With rMS-RPBEl, we obtain for neutral As_Ti in Ti4As3 (I-43d) (28-atom cell, As-rich) (remark: doubtful: it includes the strain energy of another functional's geometry) an E_f of 0.70 eV.
Calculations on a neutral W vacancy (next to 4 Ta and 4 W) in Ta2Nb2W7Mo (P3m1) (36-atom cell, from the pure elements) with PET-OMat-S (machine-learned potential) yield an E_f of 3.72 eV.
Calculations on neutral V_In in La7In (Fm-3m) (32-atom cell, La-rich) with PBEsol (remark: doubtful) yield an E_f of 1.01 eV.
Calculations on neutral Hg_S (site 3 of 3) in HgZn5S3Se3 (Pmm2) (24-atom cell, from the pure elements) with PBEsol yield an E_f of 2.58 eV.
Calculations on a neutral Sr-on-Pb antisite in Sr3PbTe4 (P4/mmm) (32-atom cell, from the pure elements) with PET-OMat-S (machine-learned potential) yield an E_f of -2.66 eV.
With PBEsol, we obtain for neutral Mg_Cu (site 1 of 4) in Mg3YCu8 (P1) (36-atom cell, from the pure elements) an E_f of 0.73 eV.
Calculations on neutral V_Zn (next to 2 Hf and 10 Zn) in HfZn8 (I4/mmm) (27-atom cell, Hf-rich) with HSE06 (remark: doubtful: it includes the strain energy of another functional's geometry) yield an E_f of 0.59 eV.
With HSE06, we obtain for neutral O_i in Y8As4PSe3 (R-3m) (32-atom cell, from the pure elements) (remark: doubtful: it includes the strain energy of another functional's geometry) an E_f of -3.01 eV.
With SOGGA11, we obtain for neutral Rh_Mg in MgRh2PtB (P4/mmm) (30-atom cell, from the pure elements) (remark: doubtful: it includes the strain energy of another functional's geometry) an E_f of 3.22 eV.
With PET-MAD-S 1.6 (machine-learned potential), we obtain for neutral Te_Br in Tl5Te2Br (I4/mcm) (32-atom cell, from the pure elements) an E_f of 1.48 eV.
With HSE06+D3(BJ), we obtain for a neutral S vacancy (site 3 of 3) in Mo3ReS6Te2 (Pmm2) (24-atom cell, from the pure elements) (remark: doubtful: it includes the strain energy of another functional's geometry) an E_f of 4.04 eV.
With PET-OMat-S+D3(BJ) (machine-learned potential), we obtain for neutral In_Na (5-fold site) in Na2In2SiS6 (Cc) (44-atom cell, from the pure elements) an E_f of 2.14 eV.
With r2SCAN, we obtain for neutral V_Zr in LaZrAs (P4/nmm) (24-atom cell, from the pure elements) an E_f of 1.44 eV.
Calculations on neutral P_S in La3P2S (P-3m1) (54-atom cell, from the pure elements) with rMS-RPBEl (remark: doubtful: it includes the strain energy of another functional's geometry) yield an E_f of 1.09 eV.
Calculations on neutral V_Ga (site 2 of 5) in InGa5P6 (Pm) (24-atom cell, from the pure elements) with r2SCAN+D3(BJ)-ATM yield an E_f of 4.73 eV.
Calculations on neutral V_N in Zr6N2O (Pnnm) (36-atom cell, from the pure elements) with r2SCAN+D3(BJ)-ATM (remark: doubtful: it includes the strain energy of another functional's geometry) yield an E_f of 3.96 eV.
With HSE06, we obtain for a neutral Ge interstitial in Ge5Si3C6 (P1) (28-atom cell, from the pure elements) (remark: doubtful: it includes the strain energy of another functional's geometry) an E_f of 4.73 eV.
Calculations on neutral V_As (4-fold site) in Y2Ni4ZnAs3 (P-4m2) (30-atom cell, from the pure elements) with PBEsol yield an E_f of 3.29 eV.
With PBEsol, we obtain for neutral Hg_i in Cd3Hg3SeTe5 (P3m1) (36-atom cell, from the pure elements) an E_f of 0.78 eV.
With r2SCAN, we obtain for neutral V_U in UPdSn (P6_3/mmc) (36-atom cell, from the pure elements) an E_f of 1.14 eV.
Calculations on neutral Ti_Ru (next to 8 Ru and 4 Ti) in TiNbRu6 (P4/mmm) (32-atom cell, from the pure elements) with HSE06 (remark: doubtful: it includes the strain energy of another functional's geometry) yield an E_f of -1.13 eV.
Calculations on neutral V_Si (site 2 of 3) in Ta4MoSi3C8 (P3m1) (48-atom cell, from the pure elements) with PET-OMat-S (machine-learned potential) yield an E_f of 3.40 eV.
With r2SCAN, we obtain for a neutral Cu vacancy in CeCu2Si2 (I4/mmm) (25-atom cell, from the pure elements) an E_f of 1.19 eV.
With LDA, we obtain for neutral Sb_Zr (14-fold site) in Zr6IrSb2 (P31m) (27-atom cell, from the pure elements) (remark: doubtful: it includes the strain energy of another functional's geometry) an E_f of 0.65 eV.